DFT results

| Compound | Space group | Case | Theory | Remark | Result |
|---|---|---|---|---|---|
| gas-phase silylation Co(tmeda)Cl2 + Si2H6 → Co(tmeda)(SiH3)Cl + SiH3Cl | - | tmeda: tetramethylethylenediamine | transition-state theory with Eckart tunneling on PBE0-D3(BJ)//ωB97X-D3(BJ) | not checked against measurements | log10 of the rate constant in cm³ molecule⁻¹ s⁻¹ (100 °C, high-pressure limit) -32.4; log10 of the rate constant in cm³ molecule⁻¹ s⁻¹ (200 °C, high-pressure limit) -28.9; log10 of the rate constant in cm³ molecule⁻¹ s⁻¹ (300 °C, high-pressure limit) -26.5; log10 of the rate constant in cm³ molecule⁻¹ s⁻¹ (400 °C, high-pressure limit) -24.8 |
| pristine Cu(111) | - | reaction Hf(NMe2)4 → C8H23HfN4* + H* (by C-H scission; Hf(NMe2)4 = tetrakis(dimethylamido)hafnium) at a full inhibitor layer of thiophene (bound by thiophene → C4H3S* + ½ H2; 4.7 per nm²), 1.48 nm² of surface per supercell | r²SCAN+rVV10 | not checked against measurements; an unconfirmed saddle; the inhibitors move aside, over an unknown barrier | transition-state energy (relative to the separated reactants) 1.26 eV; activation barrier (from the adsorbed state) 1.87 eV |
| Al2O3 | R-3c | corundum-type structure, in uniaxial strain normal to (0001), lateral lattice held | DFT (r2SCAN) | past the first instability in r2SCAN | lowest phonon frequency (over a small supercell's wavevectors without the translations, negative if imaginary, at 15% tensile strain) 2.51 THz; lowest phonon frequency (over a small supercell's wavevectors without the translations, negative if imaginary, at 18% tensile strain) -3.75 THz |
| PZT 50/50 | R3m | arsenic-for-titanium substitution (AsTi) | DFT (r2SCAN) | - | Bader charge of the As atom (defect charge +1) 2.86 e; Bader charge of the As atom (defect charge -1) 1.85 e |
| O vacancy near the SiO2/Si0.75Ge0.25(001) interface, with Si0.75Ge0.25 strained to Si | - | 2.7 Å deep in the a-SiO2 layer measured from interface 1, bonded to 2 Si | hybrid DFT (HSE06) | one site in one model; shallow levels aren't counted | stable charge across the gap of Si0.75Ge0.25 0.00 e |
| the gas-phase ion-pair formation e⁻ + FeCp(OH) → FeCp⁺ + OH⁻ + e⁻ | - | - | B2GP-PLYP-D3(BJ)//ωB97X-D3(BJ) | not checked against measurements | thermochemical threshold energy at 0 K 9.42 eV |
| a-In-Zn-O (cation ratio In:Zn = 1:3) | - | Zn atom (neighbours O at 1.93, 1.95 and 1.98 Å; nearest metal Zn at 2.85 Å; 1.58 Å from the defect) at an O vacancy (charge +1; the missing O was bonded to 1 In and 3 Zn; nearest metals Zn at 1.6 Å, In at 2.1 Å, Zn at 2.1 Å, Zn at 2.5 Å and Zn at 3.1 Å) | LAK on r²SCAN geometries | not checked against measurements; a learned potential made the glass; it may ionize in a larger cell; the isotropic part lacks core polarization; this form is never the stable one in HSE06 | isotropic ⁶⁷Zn hyperfine coupling 144 MHz; principal ⁶⁷Zn hyperfine value (smallest in size) 135 MHz; principal ⁶⁷Zn hyperfine value (middle in size) 137 MHz; principal ⁶⁷Zn hyperfine value (largest in size) 160 MHz |
| Si3Ge in the P-4m2 structure with 6.25% substitution of Ge by As (7.5×10²⁰ cm⁻³) | - | ordered alloy, neutral dopants in a periodic supercell, undoped r2SCAN lattice parameters, without SOC | DFT (r2SCAN) | the same calculation in HSE06 missed its lab check | calculated change in the band gap on doping (between the host-like band edges) -0.051 eV |
| hydroxylated (10-10)-oriented wurtzite ZnO surface with 3.0 × 10¹⁴ terminal OH, 3.0 × 10¹⁴ bridging OH and 3.0 × 10¹⁴ H2O per cm² | - | band of the O-H stretch of OH bonded to Zn (4 modes per cell), computational cell 1.3 nm² in area | r²SCAN+rVV10 | - | mean length of the stretching bonds 0.961 Å; Cartesian force constant between the bond's two atoms (along the bond) 50.0 eV/Å² |
| low quartz (silica) | - | boron-for-silicon substitution (BSi) | hybrid DFT (HSE06) | a lower state may be missing; the host's gap may be too narrow; not checked against measurements | transition level above valence band (0/-1) 1.81 eV; transition level below conduction band (0/-1) 6.01 eV |
| bare Ru(0001) surface | - | surface Ru atom (bonded to 9 Ru, and to Cl and Si of the adsorbate; level with the adsorbate-free surface's top heavy atom) beside intact adsorbed SiCl2, 0.99 nm⁻² coverage | RPBE ΔSCF on r²SCAN+rVV10 geometries | its lab check passed, but had no case like this; at best metastable, as a reacted form is lower | core-level Ru 3d5/2 binding energy (from the Fermi level, calibrated to one measured line) 279.77 eV; core-level Ru 3d5/2 binding-energy shift (relative to the substrate's own line) -0.23 eV |
| reaction Rh(cod)(Cp)* → Rh(Cp)* + cod* on Rh(111) | - | cod: 1,5-cyclooctadiene | harmonic transition-state theory on rev-vdW-DF2 | this method missed its lab check on barriers; DFT didn't follow the whole path | log10 of the forward rate constant in s⁻¹ (200 °C) -3.2; log10 of the forward rate constant in s⁻¹ (300 °C) -0.3; log10 of the forward rate constant in s⁻¹ (400 °C) 1.8; log10 of the backward rate constant in s⁻¹ (300 °C, per site at unit coverages) -11.4; log10 of the reaction probability per collision from the gas (300 °C) -4.7 |